DFT results

compound & symmetry & system & functional & result \\
\hline
Sr4La2Mn6O13 & Fmmm & - & DFT (r2SCAN) & largest on-site spin moment 4.210 Bohr magnetons \\
Si$_{4}$CSn$_{3}$ & Pm & under uniaxial strain of +2.4% in the [100] direction & DFT-LDA & N(E) within ~0.2 eV of E$_{F}$ 0.233 states/eV per atom \\